r2SCAN run on diamond cubic Si (space group Fd-3m, cubic), Ga_Si–H_i pair, charge state 0 (remark: such values missed their lab check; one k-point can split like atoms by about 0.3 eV; the frozen core may make Si's shifts 10 to 20% too large) finished: mean Si 2p BE shift vs. defect-free bulk in the initial-state approximation (3 atoms 4.2 Å from the defect centre, lower-valued of 2 groups at this distance) = -0.06 eV, initial-state ΔE_B(Si 2p) w.r.t. perfect crystal (avg. of 2 atoms at r = 4.2 Å from defect center, higher-valued of 2 site types at this r) = 0.05 eV, ΔE_B(Si 2p) relative to the perfect crystal (initial state, mean of 2 atoms 4.4 Å from the defect centre) = 0.06 eV